Computed values

compound; symmetry; system; method; remark; result
Bi2Ba5O10; No. 9; -; DFT (r2SCAN); signs depend on the cell's orientation; "Pockels tensor component r42 3.09 pm/V; Pockels tensor component r51 -2.73 pm/V; Pockels tensor component r53 2.72 pm/V; Pockels tensor component r31 2.63 pm/V; Pockels tensor component r11 -2.53 pm/V; Pockels tensor component r62 -2.20 pm/V"
Al2MgSe4; No. 82; -; r²SCAN+rVV10 and r²SCAN; -; "peak center of the strongest Raman line 132 cm^-1; % of total integrated Raman intensity in the dominant peak 67; Raman scattering efficiency S of the strongest mode 960 ×10⁻⁹ per cm per sr; sum of the scattering efficiencies of all Raman lines 1400 ×10⁻⁹ per cm per sr; directionally averaged high-frequency permittivity 4.99"
ZnSrAsF; No. 129; -; DFT (r2SCAN); -; "strontium phonon band centre 126 cm^-1; zinc phonon band centre 130 cm^-1; arsenic phonon band centre 152 cm^-1; fluorine phonon band centre 252 cm^-1"
Zn7Mo; No. 225; -; r²SCAN+SOC; The undoped crystal's own electrons and holes change the coefficient by 10 μV/K or more up to 10²¹ per cm³ at 300 K, up to 10²¹ at 600 K and up to 10²¹ at 900 K, and the second set's often at heavier doping and lower temperature too. Those values hang on the overlap, and on giving electrons and holes the same relaxation time. HSE06 gives these bands no gap; "intrinsic S at room temperature 2 μV K⁻¹; intrinsic S at 600 K 4 μV K⁻¹; intrinsic S at 900 K 4 μV K⁻¹"
Sc2O2Te; No. 139; holes; r²SCAN+SOC; The undoped crystal's own electrons and holes change the coefficient by 10 μV/K or more up to 10¹⁹ per cm³ at 600 K and up to 10²⁰ at 900 K, and the second set's often at heavier doping and lower temperature too. Those values hang on the gap, and on giving electrons and holes the same relaxation time. r2SCAN usually makes a gap too narrow. HSE06 gives these bands a gap of 0.55 eV; "600 K Seebeck coefficient when doped to 1e+18 carriers per cubic centimeter 281 μV K⁻¹; 600 K Seebeck coefficient when doped to 1e+19 carriers per cubic centimeter 347 μV K⁻¹; 600 K Seebeck coefficient when doped to 1e+20 carriers per cubic centimeter 273 μV K⁻¹; 600 K Seebeck coefficient when doped to 1e+21 carriers per cubic centimeter 91 μV K⁻¹"
Pd2BiO4; No. 2; negative charge carriers (e⁻); HSE06+SOC; -; "300 K Seebeck coefficient when doped to 1e+18 carriers per cubic centimeter -614 μV K⁻¹; 300 K Seebeck coefficient when doped to 1e+19 carriers per cubic centimeter -417 μV K⁻¹; 300 K Seebeck coefficient when doped to 1e+20 carriers per cubic centimeter -224 μV K⁻¹; 300 K Seebeck coefficient when doped to 1e+21 carriers per cubic centimeter -76 μV K⁻¹"
BeZnTe2; No. 122; at a temperature of 300 K; r²SCAN+rVV10; -; "50% quantile of the κL-weighted phonon frequency distribution 37 cm^-1; 90% quantile of the κL-weighted phonon frequency distribution 96 cm^-1"
La2Ni3Si2; P21/c; -; DFT-PBEsol; -; "superconducting gap Δ 0.11 meV; London penetration depth λL 130 nm; ξ 240 nm; phonon-enhanced Sommerfeld coefficient 15 mJ/(K² mol of formula units); electronic density of states N(EF) for both spin directions 0.62 per eV per atom; intraband plasma frequency Ωp 1.8 eV"
ordered In0.5Al0.5S; No. 12; at a temperature of 300 K; r²SCAN+rVV10; -; "median phonon MFP for thermal transport 6.9 nm; median heat-carrier speed 2.4 km/s; median phonon lifetime (heat-carrying modes) 2.8 ps"
In2O5P; No. 2; at a temperature of 600 K; DFT (r2SCAN); -; "cubic anharmonic force as a percentage of the harmonic force at classical thermal displacements 19; percentage of the inverse lifetime of heat-carrying phonons due to four-phonon collisions 16; Wigner coherence term as a percentage of total κL 21"
beta-Ga2Se3; -; -; DFT (r2SCAN); -; "F_vib including zero-point energy at 50 K 29 meV per atom; F_vib including zero-point energy at 100 K 24 meV per atom; F_vib including zero-point energy at 200 K 2 meV per atom; F_vib including zero-point energy at 298 K -30 meV per atom; F_vib including zero-point energy at 600 K -173 meV per atom; F_vib including zero-point energy at 1000 K -421 meV per atom"
CuS2O6F2; No. 2; -; r²SCAN+rVV10 and HSE06; -; highest polar longitudinal optical phonon frequency 1371 cm^-1
NaAl(CO3)(OH)2; Imma; holes; HSE06+SOC; The holes are so heavy that they may hop rather than move in bands, which the calculation assumes; "600 K Seebeck coefficient when doped to 1e+18 carriers per cubic centimeter 812 μV K⁻¹; 600 K Seebeck coefficient when doped to 1e+19 carriers per cubic centimeter 614 μV K⁻¹; 600 K Seebeck coefficient when doped to 1e+20 carriers per cubic centimeter 415 μV K⁻¹; 600 K Seebeck coefficient when doped to 1e+21 carriers per cubic centimeter 216 μV K⁻¹"
GaNi2Hf2Sb; No. 122; -; r²SCAN+SOC; The undoped crystal's own electrons and holes change the coefficient by 10 μV/K or more up to 10¹⁹ per cm³ at 600 K and up to 10²⁰ at 900 K, and the second set's often at heavier doping and lower temperature too. Those values, of which some even have their sign reversed, hang on the gap, and on giving electrons and holes the same relaxation time. HSE06 gives these bands a gap of 0.50 eV; "conductivity-to-relaxation-time ratio (undoped, a direction, 300 K) 0.00012 ×10¹⁸ per Ω m s; conductivity-to-relaxation-time ratio (undoped, a direction, 600 K) 0.067 ×10¹⁸ per Ω m s; conductivity-to-relaxation-time ratio (undoped, a direction, 900 K) 0.73 ×10¹⁸ per Ω m s; undoped conductivity σ along lattice vector c divided by scattering time τ at room temperature 8e-05 ×10¹⁸ per Ω m s; undoped conductivity σ along lattice vector c divided by scattering time τ at 600 K 0.056 ×10¹⁸ per Ω m s; undoped conductivity σ along lattice vector c divided by scattering time τ at 900 K 0.63 ×10¹⁸ per Ω m s"
AuNa2KO2; No. 58; holes; HSE06+SOC; The holes are so heavy that they may hop rather than move in bands, which the calculation assumes; "600 K Seebeck coefficient when doped to 1e+18 carriers per cubic centimeter 829 μV K⁻¹; 600 K Seebeck coefficient when doped to 1e+19 carriers per cubic centimeter 631 μV K⁻¹; 600 K Seebeck coefficient when doped to 1e+20 carriers per cubic centimeter 432 μV K⁻¹; 600 K Seebeck coefficient when doped to 1e+21 carriers per cubic centimeter 232 μV K⁻¹"
BaSc2Se4O12; No. 2; -; DFT (r2SCAN); -; E_f -1.99 eV atom⁻¹
RhO2H; No. 31; at a temperature of 300 K; DFT (r2SCAN); -; "κL,a 150 W m-1 K-1; lattice thermal conductivity κl in the b direction 91 W m-1 K-1; κph ∥ c 78 W m-1 K-1"
ZnMnGa4Se8; C2; -; r²SCAN+rVV10; -; "u_rms(Ga) along a at 298 K 0.108 Å; rms displacement of Ga along the b axis at 298 K 0.101 Å; rms thermal displacement of Ga atoms parallel to c at 298 K 0.106 Å; u_rms(Se) along a at 298 K 0.105 Å; rms displacement of Se along the b axis at 298 K 0.104 Å; rms thermal displacement of Se atoms parallel to c at 298 K 0.103 Å"
BSeF; R3m; -; DFT (r2SCAN); signs depend on the cell's orientation; "d33 coefficient for second-harmonic generation -2.58 pm/V; d31 coefficient for second-harmonic generation -2.40 pm/V; d22 coefficient for second-harmonic generation -0.03 pm/V"
V5RbS8; No. 8; at a temperature of 600 K; DFT (r2SCAN); -; "median group velocity of heat-carrying phonons along the direction of lowest thermal conductivity 2.3 km/s; κ-weighted median phonon lifetime for transport along the least conductive direction 9.0 ps"
MgSrBaTe3; No. 62; -; r²SCAN+rVV10; without LO-TO splitting; highest phonon wavenumber at q = 0 (without LO–TO splitting) 273 cm^-1
PbSe; P63mc; holes; r²SCAN+SOC; The undoped crystal's own electrons and holes change the coefficient by 10 μV/K or more up to 10¹⁸ per cm³ at 300 K, up to 10¹⁹ at 600 K and up to 10²⁰ at 900 K, and the second set's often at heavier doping and lower temperature too. Those values, of which some even have their sign reversed, hang on the gap, and on giving electrons and holes the same relaxation time. r2SCAN usually makes a gap too narrow. HSE06 gives these bands a gap of 0.11 eV; "900 K Seebeck coefficient when doped to 1e+18 carriers per cubic centimeter -36 μV K⁻¹; 900 K Seebeck coefficient when doped to 1e+19 carriers per cubic centimeter -7 μV K⁻¹; 900 K Seebeck coefficient when doped to 1e+20 carriers per cubic centimeter 132 μV K⁻¹"
K2PdF4; C2/m; holes; r²SCAN+SOC; The holes are so heavy that they may hop rather than move in bands, which the calculation assumes; "600 K Seebeck coefficient when doped to 1e+18 carriers per cubic centimeter 875 μV K⁻¹; 600 K Seebeck coefficient when doped to 1e+19 carriers per cubic centimeter 677 μV K⁻¹; 600 K Seebeck coefficient when doped to 1e+20 carriers per cubic centimeter 479 μV K⁻¹; 600 K Seebeck coefficient when doped to 1e+21 carriers per cubic centimeter 280 μV K⁻¹"
gamma-PdCl2; -; negative charge carriers (e⁻); HSE06+SOC; -; "600 K Seebeck coefficient when doped to 1e+18 carriers per cubic centimeter -622 μV K⁻¹; 600 K Seebeck coefficient when doped to 1e+19 carriers per cubic centimeter -425 μV K⁻¹; 600 K Seebeck coefficient when doped to 1e+20 carriers per cubic centimeter -234 μV K⁻¹; 600 K Seebeck coefficient when doped to 1e+21 carriers per cubic centimeter -91 μV K⁻¹"